Relaxed structures from a DFT study of the reaction NiCl2* → NiCl* + Cl* on Ni-terminated δ-Ni2Si(100) (axes b < a < c) precovered with 5.7 Cl per nm²

They can include metastable forms and reference structures, such as a clean host or a free molecule. Learned potentials proposed many of the starting structures, and made any amorphous part.

A slab (Cl6Ni48Si24), relaxed in rev-vdW-DF2 with the first 32 atoms held:
78
Lattice="10.2355 0 0 -0.551 10.2207 0 0 0 22.5" pbc="T T F"
Ni 0.311 1.679 6
Ni 7.85 4.234 6
Ni 5.154 6.789 6
Ni 2.457 9.344 6
Ni 4.737 0.949 6.646
Ni 2.041 3.504 6.646
Ni 9.58 6.059 6.646
Ni 6.883 8.614 6.646
Si 9.008 0.055 6.872
Si 6.311 2.61 6.872
Si 3.615 5.165 6.872
Si 0.918 7.72 6.872
Si 2.542 1.332 7.232
Si -0.155 3.887 7.232
Si 7.384 6.443 7.232
Si 4.687 8.998 7.232
Ni 8.507 2.226 7.459
Ni 5.81 4.782 7.459
Ni 3.114 7.337 7.459
Ni 0.417 9.892 7.459
Ni 6.777 0.401 8.104
Ni 4.081 2.956 8.104
Ni 1.384 5.511 8.104
Ni 8.923 8.067 8.104
Ni 0.762 2.154 8.508
Ni 8.3 4.709 8.508
Ni 5.604 7.264 8.508
Ni 2.907 9.819 8.508
Ni 9.268 0.329 9.154
Ni 6.571 2.884 9.154
Ni 3.874 5.439 9.154
Ni 1.178 7.994 9.154
Si 4.988 1.213 9.293
Si 2.294 3.764 9.293
Si 9.829 6.323 9.295
Si 7.13 8.881 9.294
Si 8.764 2.485 9.774
Si 6.054 5.051 9.774
Si 3.358 7.607 9.766
Si 0.674 10.151 9.764
Ni 2.792 1.591 9.914
Ni 0.093 4.142 9.9
Ni 7.625 6.703 9.9
Ni 4.932 9.261 9.913
Ni 1.819 5.959 10.522
Ni 9.348 8.525 10.523
Ni 7.213 0.878 10.572
Ni 4.532 3.418 10.572
Ni 7.846 4.229 11.044
Ni 0.336 1.675 11.073
Ni 5.15 6.814 11.074
Ni 2.481 9.372 11.103
Ni 4.733 0.943 11.54
Ni 2.048 3.449 11.537
Ni 9.535 6.011 11.535
Ni 6.829 8.619 11.537
Si 8.96 0.013 11.921
Si 6.29 2.588 11.945
Si 3.575 5.116 11.921
Si 0.849 7.648 11.913
Si -0.143 3.866 12.22
Si 7.363 6.454 12.221
Si 2.519 1.277 12.277
Si 4.634 8.972 12.276
Ni 8.512 2.219 12.445
Ni 5.802 4.787 12.444
Ni 3.054 7.289 12.384
Ni 0.371 9.831 12.387
Ni 1.364 5.48 12.923
Ni 8.891 8.046 12.924
Ni 6.811 0.444 13.029
Ni 4.119 2.996 13.028
Cl 2.895 1.687 14.437
Cl 5.029 9.364 14.436
Cl 2.455 6.611 14.494
Cl -0.268 9.19 14.495
Cl 8.004 1.703 14.552
Cl 5.318 4.248 14.551
